Simulation summary

hexagonal lanthanum (0001) on a lanthanum oxyorthosilicate (10$\bar{1}$) substrate was studied in r²SCAN+rVV10, where its shortest distance across the interface equals 2.42 angstrom and its dipole potential step across the interface equals 1.20 eV.
Within DFT (r2SCAN), silica with a rhenium overlayer (remark: a learned potential made the glass) is found to have an effective workfunction Φ$_{eff}$ of 4.22 eV, a Φ$_m$,vac (separated metal slab) of 4.46 eV and an unrelaxed work of adhesion of 1.18 J/m2.
Within r²SCAN+rVV10, Ta$_2$Ni (211) on a potassium chloride (100) substrate (remark: this method failed a lab check: work of separation) is found to have an interfacial work of separation of 0.609 J/m2.
Within r²SCAN+rVV10, aluminum (111) on a silver thiophosphate (010) substrate (remark: this method failed a lab check: work of separation) is found to have an interfacial work of separation of 0.805 J/m2.
Ta$_2$Te$_3$ (20$\bar{1}$) on an AlInAs$_2$ (100) [zincblende (110)] substrate was studied in r²SCAN+rVV10, where its shortest distance across the interface equals 3.22 angstrom and its dipole potential step across the interface equals -0.0567 eV.
Within r²SCAN+rVV10, antimonene on PtS2 is found to have an interfacial binding energy (E$_b$) of 13.2 meV Å⁻², an interlayer distance of 3.53 angstrom and an interlayer dipole step of -0.196 eV.
I4/mmm MoSi2(001) on Pnma P2O5(100) was studied in r²SCAN+rVV10 (remark: this method failed a lab check: work of separation), where its interfacial work of separation equals 0.164 J/m2.
zinc (0001) on a HfPdSn (110) substrate was studied in r²SCAN+rVV10 (remark: this method failed a lab check: work of separation), where its interfacial work of separation equals 1.99 J/m2.
Within DFT (r2SCAN), VFeSb (F-43m) is found to have a magnetization M of 0.0 Bohr magnetons per atom.
trigonal CaMg$_5$Bi$_4$ (P$\bar{3}$m1, #164) was studied in hybrid DFT (HSE06), where its calculated minimum direct band gap equals 0.63 eV.
Within r²SCAN+rVV10 with HSE06 band edges, the InGaN$_2$ (100) [wurtzite (11-20)]/InGaP$_2$ (001) [zincblende (100)] heterojunction is found to have a valence band offset of InGaN$_2$ with respect to InGaP$_2$ of -0.320 eV and a conduction band offset of InGaN$_2$ with respect to InGaP$_2$ of -0.506 eV.
AlAs/AlP on AlAs0.4375P0.5625(001) was studied in HSE06+SOC, where its conduction band offset of AlP with respect to AlAs equals -0.273 eV, its valence band offset of AlAs with respect to AlP equals 0.534 eV, its calculated band gap of AlAs equals 1.82 eV and its calculated band gap of AlP equals 2.08 eV.
Within r²SCAN+rVV10, P4/nmm ZrSiSe(001) on I-42m Cu2HgSiTe4(110) (remark: this method failed a lab check: work of separation) is found to have an interfacial work of separation of 0.310 J/m2.
a vertical Mo$_x$W$_{1-x}$Se$_2$ (x = 0.75)/tungsten sulfoselenide heterostructure of monolayers was studied in HSE06 with r²SCAN's spin-orbit shift, where its calculated band gap of WSeS equals 1.90 eV and its calculated band gap of Mo$_{0.75}$W$_{0.25}$Se$_2$ equals 1.78 eV.
Within r²SCAN+rVV10, potassium hexafluorosilicate (110) on a gallium arsenide (110) substrate is found to have an interfacial work of separation of 0.260 J/m2, a shortest distance across the interface of 2.26 angstrom and a dipole potential step across the interface of -0.909 eV.
Within r²SCAN+rVV10, MgO$_2$H$_2$ (0001) on a silicon (100) substrate is found to have an interfacial work of separation of 0.261 J/m2, a shortest distance across the interface of 2.50 angstrom and a dipole potential step across the interface of -0.555 eV.